Simulation summary

According to r²SCAN+rVV10, an S atom (bonded to 2 Si of the surface) of adsorbed atomic S on Si(100)-(2×1), with one Cl on each dimer atom (coverage 0.85 per nm²) (remark: a bond of the surface opens) has an adsorbate–surface S–Si bond length of 2.13 Å and a vertical distance above the highest heavy atom of the adsorbate-free surface of -0.6 Å. At the transition-state theory on RPBE with r²SCAN+rVV10's prefactor level, an isolated Cu adatom at an Ni-alloyed close-packed step edge on Cu(100) (Ni in alternate edge sites) (remark: the same calculation in r2SCAN+rVV10 missed its lab check on barriers; the added element's arrangement is assumed) shows a k_terrace per path for hopping (T = 25 °C) of 8900 s⁻¹, a k_terrace per path for hopping (T = 100 °C) of 480000 s⁻¹, a k_terrace per path for hopping (T = 250 °C) of 4.6e+07 s⁻¹ and a k_terrace per path for hopping (T = 400 °C) of 5.7e+08 s⁻¹. At the r²SCAN-D4/SMD//B3LYP-D4 level, the oxidative attack of peracetic acid on the Si–Ge bond of SiH₂(OH)–Ge(GeH₃)₃ (a cluster mimicking SiGe) in aqueous medium (3 further explicit waters, etchant at 1 mol/L, multistep oxidation) (remark: this method missed its lab check; the change with temperature is unreliable; ωB97M-V's barriers for Ge and SiGe are far above those from measured etch rates) shows a log₁₀(k_TST/s⁻¹) per bond (80 °C, [etchant] = 1 M) of 2.7. According to HSE06 on r²SCAN geometries, a Ga atom (bonded to 5 O; to 4 O without the defect; 3.34 Å from the defect) at an O vacancy holding one H (charge +1; as H on metal; the missing O was bonded to 1 In, 1 Ga and 2 Zn; nearest metals Ga at 1.9 Å, In at 2.3 Å, Zn at 2.6 Å, Zn at 3.1 Å and In at 3.6 Å) in a-InGaZnO₄ (remark: such values missed their lab check; a learned potential made the glass; includes a lasting rearrangement of the glass) has a ⁷¹Ga quadrupole coupling constant (C_Q) of 8.3 MHz. According to ωB97M-V/C-PCM//B3LYP-D4, aqueous In-O scission with F⁻ as the etching species (In(OH)₂(H₂O)-OIn(OH)₂(H₂O) cluster for In₂O₃) (3 further explicit waters, etchant at 1 mol/L, a path on which the metal first binds the new group) (remark: this method missed its lab check; the change with temperature is unreliable; the metal has fewer neighbors than in many solids, so may react far more easily than its film; the metal may hold too few waters; ωB97M-V's barriers on metals are below measured ones; forms with a further bridge, which can be much lower, were left out) has a log₁₀(k_TST/s⁻¹) per bond (80 °C, [etchant] = 1 M) of 8.8. At the optB88-vdW//r²SCAN+rVV10 level, the reaction Si-[C3H9Si]* + Hf(NMe2)4 → Si-Hf(NMe2)3* + [C3H9Si]NMe2* (Hf(NMe2)4 = tetrakis(dimethylamido)hafnium) at a full inhibitor layer of (dimethylamino)trimethylsilane (bound by SiMe3(NMe2) → SiC3H9* + C2H6N*; 1.3 per nm²) on bare TiSi₂ (C54) (001) (1.57 nm² cell) (remark: not checked against measurements; other bonds change too; the slab has a lower form) shows an ETS − E(separated reactants) of 1.00 eV, an activation barrier from the adsorbed state of 1.92 eV and a reaction energy with the products still adsorbed, referenced to the separated reactants of -0.81 eV. According to scalar-relativistic r²SCAN, the cobalt–bromine neutral-atom pair in isolation (lowest electronic state found, spin-unrestricted) has a S² expectation value at an internuclear distance of 0.6 Å of 0.00, a S² expectation value at an internuclear distance of 0.7 Å of 0.00, a S² expectation value at an internuclear distance of 0.8 Å of 0.00, a S² expectation value at an internuclear distance of 0.9 Å of 0.00, a S² expectation value at an internuclear distance of 1 Å of 2.00 and a S² expectation value at an internuclear distance of 1.1 Å of 2.01. At the HSE06 level, an oxygen divacancy in monoclinic ZrO₂ (in its lowest form at each charge) (remark: its two charges lie on unlike sites or axes; not checked against measurements) shows a (0/−) acceptor level above the valence band of 4.76 eV, a dε(0/-1)/dP, referenced to the VBM of -2 meV/GPa and a linear pressure coefficient of E_CBM − ε(0/-1) of -2 meV/GPa.